At the hybrid DFT (HSE06) level, the complex formed by a Fe-for-Ga substitution and a Zn-for-Ga substitution (Fe_Ga–Zn_Ga) in alpha-GaN shows a binding energy (positive if they attract) (Fe_Ga(0) + Zn_Ga(0) → Fe_Ga–Zn_Ga(0)) of 0.36 eV and a binding energy (positive if they attract) (Fe_Ga(0) + Zn_Ga(-1) → Fe_Ga–Zn_Ga(-1)) of 0.04 eV.

According to DFT (r2SCAN), O on P's site next to a vacancy of P in zinc-blende GaP in F-43m (remark: O_P–v_P(-2) can rearrange into a lower defect; O_P–v_P can rearrange into a lower defect; v_P can rearrange into a lower defect) has a binding energy (positive if they attract) (O_P(-1) + v_P(-1) → O_P–v_P(-2)) of 0.67 eV.

According to PBE0, Mg on Si's site next to S on O's site in alpha-quartz SiO2 in P3221 (remark: the host may rearrange around Mg_Si(0)) has a binding energy (positive if they attract) (Mg_Si(0) + S_O(0) → Mg_Si–S_O(0)) of 4.00 eV.

At the PBE0 level, the complex formed by an Al-for-Zr substitution and a Sc-for-Hf substitution (Al_Zr–Sc_Hf) in HfZrO₄ in Pc, No. 7 (an ordered alloy) (remark: Al_Zr–Sc_Hf can rearrange into a lower defect) shows a binding energy (positive if they attract) (Al_Zr(-1) + Sc_Hf(-1) → Al_Zr–Sc_Hf(-2)) of -0.07 eV.

At the hybrid DFT (HSE06) level, N on O's site next to Ta on Hf's site in monoclinic HfO2 in P21/c shows a binding energy (positive if they attract) (Fermi level at mid-gap) of 0.60 eV, a binding energy (positive if they attract) (Fermi level at the conduction band's bottom) of -0.21 eV and a binding energy (positive if they attract) (between neutral defects) of 3.58 eV.

According to hybrid DFT (HSE06), the complex formed by a Mg-for-Si substitution and Si on the C site (Mg_Si–Si_C) in 4H-SiC has a binding energy (positive if they attract) (Mg_Si(+1) + Si_C(+1) + h⁺ → Mg_Si–Si_C(+3)) of 4.20 eV, a binding energy (positive if they attract) (Mg_Si(0) + Si_C(0) → Mg_Si–Si_C(0)) of 1.61 eV, a binding energy (positive if they attract) (Mg_Si(-1) + Si_C(0) → Mg_Si–Si_C(-1)) of 0.82 eV and a binding energy (positive if they attract) (Mg_Si(-2) + Si_C(0) → Mg_Si–Si_C(-2)) of -0.40 eV.

According to hybrid DFT (HSE06), the complex formed by a La-for-Zr substitution and a Ta-for-Zr substitution (La_Zr–Ta_Zr) in monoclinic ZrO₂ has a binding energy (positive if they attract) (Fermi level at mid-gap) of 0.29 eV, a binding energy (positive if they attract) (Fermi level at the conduction band's bottom) of 0.13 eV and a binding energy (positive if they attract) (between neutral defects) of 4.12 eV.

At the hybrid DFT (HSE06) level, Si on Ge's site next to Sn on Ge's site in diamond-cubic Ge in Fd-3m shows a binding energy (positive if they attract) (Fermi level at the valence band's top) of -0.01 eV, a binding energy (positive if they attract) (Fermi level at mid-gap) of -0.01 eV, a binding energy (positive if they attract) (Fermi level at the conduction band's bottom) of -0.01 eV and a binding energy (positive if they attract) (between neutral defects) of -0.01 eV.